Sn4P3 (space group R-3m), r2SCAN-optimized geometry
functional: LAK + Boltzmann transport with a constant relaxation time
remark: the same calculation in r2SCAN missed its lab check on Hall coefficients for a constant mean free path; the mean Hall coefficient's sign depends on the scattering that is assumed
normal Hall coefficient at 295 K (low field along a, negative for n-type conduction): -1.92 ×10⁻¹⁰ m³/C
295 K low-field ordinary Hall coefficient (B along c, electrons negative, holes positive): -3.56 ×10⁻¹⁰ m³/C
low-field ordinary Hall constant at 295 K, averaged over field directions (positive if hole-like): -2.46 ×10⁻¹⁰ m³/C

NH2/H-terminated Si(100)-(2×1) (one of each per dimer, all NH2 on the same side of the dimer row), reaction NH2* + aniline → NHPh* + NH3, 1.18 nm² periodic slab model
functional: r2SCAN+rVV10
remark: this method missed its lab check on barriers
activation energy from the adsorbed state: 1.46 eV
TS energy relative to separated reactants: 0.81 eV

the Σ5 (001) twist grain boundary in fluorite NiSi2
functional: PBEsol + Landauer transport
remark: the same calculation in r2SCAN missed its lab check on pure metals' clean boundaries; a lower structure may exist
resistance-area product: 3.49 fΩ m²
1 − T̄ (T̄ = mean electron transmission probability): 65.5 %
area-normalized Landauer conductance: 0.1877 ×10¹⁵ S/m²

β-LiSn, r2SCAN-optimized geometry
functional: r2SCAN + Boltzmann transport with a constant relaxation time
remark: this method missed its lab check on Hall coefficients for a constant mean free path
normal Hall coefficient at 295 K (low field along a, negative for n-type conduction): 8.20 ×10⁻¹⁰ m³/C
295 K low-field ordinary Hall coefficient (B along c, electrons negative, holes positive): 3.24 ×10⁻¹⁰ m³/C
low-field ordinary Hall constant at 295 K, averaged over field directions (positive if hole-like): 6.55 ×10⁻¹⁰ m³/C

the reaction SiH2OH* → SiHOH* + H* on Ru(0001)
functional: RPBE//rev-vdW-DF2
remark: a bond is so stretched that an adsorbate may be little more than its pieces
forward activation barrier from the adsorbed reactant: 0.01 eV

polar orthorhombic (Pca21) ZrO2 with Sc on 6.25% of the cation sites, compensating vacancies on 1.56% of the O sites and uncompensated vacancies on 3.12% of the O sites, stress-free, one quasi-random Zr30Sc2O61 cell, single domain, axis 1 the long one and 3 along the polarization as counted from fluorite
functional: r2SCAN
remark: not checked against measurements
stiffness coefficient C11: 333 GPa
stiffness coefficient C22: 363 GPa
stiffness coefficient C33: 359 GPa
stiffness coefficient C23: 123 GPa
stiffness coefficient C13: 104 GPa
stiffness coefficient C12: 133 GPa

aqueous-phase Si–O bond scission by HF + H3O⁺ in the SiO2 model cluster Si(OSiH3)(OH)2-OH, associative reaction path, 1 M etchant as a preformed complex, 3 added explicit waters
functional: r2SCAN-D4/SMD//B3LYP-D4
remark: this method missed its lab check
ΔG‡(25 °C, largest rise from reactants or any earlier minimum): 59.5 kJ mol⁻¹
log10 of the reaction rate per bond in 1/s from the Eyring equation at 25 °C with the preassociated etchant complex at 1 M: 2.4

amorphous SiO2 with a methylated surface, used as a model of SiOCH, having 2.8 Si-CH3 and 1.4 OH per square nanometer, RuO4 adsorbed on a full inhibitor layer of butanoic acid (bound by nPrCOOH + OH* → C4H7O2* + H2O; 0.7 per nm²), surface cell area 1.45 nm², p = 10 Pa
functional: transition-state theory on HSE06-D3(BJ)//r2SCAN+rVV10
remark: not checked against measurements; one patch of a glass that a learned potential made; the slab may have a lower form; with estimated vibrations
log10(equilibrium coverage) of the molecularly adsorbed species at 250 °C, as a fraction of sites and with reactions neglected: -7.7

P42/nmc tetragonal ZrO2, Gd on 6.25% of cation sites, compensating O vacancies on 1.56% of O sites, in-plane lattice fixed to the polar phase's (111) plane at +2% biaxial strain, most stable orientation of this phase, one Zr30Gd2O63 special quasirandom structure
functional: PBEsol
remark: not checked against measurements; the tetragonal cell is distorted, and is tetragonal only on average
shortest lattice parameter of the pseudocubic cell: 5.125 Å
length of the middle pseudocubic axis: 5.141 Å
longest pseudocubic axis: 5.224 Å

Br2 adsorbed on bare NiAl(110), coverage 1.08 per nm², reacted: split into 2 × Br (on Al and Ni), 1 Br-Br bond opened
functional: vdW-DF2
shortest interfacial Br-Al bond, adsorbate Br to substrate Al: 2.49 Å

clean Rh(111), C atom (in CH3; bonded to 3 H, and to 2 Rh of the surface) of reacted SiMe3Cl (split into C2H6Si (on Rh), CH3 (on Rh) and Cl (on Rh)), adsorption density 1.01 nm⁻²
functional: r2SCAN ΔSCF on r2SCAN+rVV10 geometries
remark: not checked against measurements; other products may be lower
C 1s core-electron binding energy shift (ΔCEBE) from C attached to 3 H and one Si in an isolated Si(CH3)3Cl molecule after adding the work function of the surface without adsorbate: -1.16 eV
initial-state part of the C 1s shift (relative to C bonded to 3 H and Si in gaseous SiMe3Cl, after adding the adsorbate-free surface's work function): 2.19 eV
final-state (screening) part of the C 1s shift (relative to C bonded to 3 H and Si in gaseous SiMe3Cl, after adding the adsorbate-free surface's work function): -3.35 eV

a-InGaZnO (In:Ga:Zn = 3:1:2), Zn atom (bonded to 5 O; 3.48 Å from the defect) at an O vacancy (charge 0; the missing O was bonded to 2 In and 1 Ga; nearest metals In at 1.7 Å, In at 2.3 Å, Ga at 2.4 Å, Ga at 3.1 Å and Zn at 3.5 Å)
functional: r2SCAN
remark: not checked against measurements; a learned potential made the glass; it may ionize in a larger cell; with the core hole its sign may differ
initial-state Zn 1s binding energy relative to the average for zinc in the defect-free film: -0.07 eV
initial-state ΔBE(Zn 1s) vs. the same atom without the defect: 0.04 eV

a-InGaZnO4 obtained at a quenching rate of 3 K ps⁻¹, Ga atom (bonded to 4 O; 2.67 Å from the defect) at an O vacancy (charge +2; the missing O was bonded to 1 In, 1 Ga and 2 Zn; nearest metals Zn at 2.2 Å, In at 2.5 Å, Ga at 2.7 Å, Zn at 3.0 Å and In at 3.5 Å)
functional: LAK on r2SCAN geometries
remark: such values missed their lab check; a learned potential made the glass; includes a lasting rearrangement of the glass
⁷¹Ga C_Q: -26.2 MHz

gaseous SiH(SiH3)2⁻, singlet, anion of: hydridobis(silyl)silicon
functional: ωB97X-D3(BJ)
central-atom Hirshfeld charge q(Si): -0.32 e
Hirshfeld charge of the monatomic H ligand on the Si center: -0.12 e
Hirshfeld charge on each silyl ligand: -0.28 e

InP(100)-(2×2), ending in P dimers with one H each, surface In atom (bonded to 4 P; 1.6 Å below the surface's top heavy atom; one of 8 alike)
functional: r2SCAN+rVV10
minimum bond distance r_min(In–P): 2.54 Å
max. In-P bond distance: 2.64 Å

reaction of the F⁻ anion with WO2(OH)–OWO2OH (model compound for WO3) that cleaves the W–O linkage in water, 3 additional explicit water molecules, 1 M etchant, pathway in which the metal first binds the incoming group
functional: PBE0-D3(BJ)/SMD//B3LYP-D4
remark: this method missed its lab check; includes the metal's uptake of water; the metal may hold too few waters; forms with a further bridge, which can be much lower, were left out
Gibbs energy ΔG of the post-reactive complex relative to the reactants at infinite separation (25 °C): -42.8 kJ mol⁻¹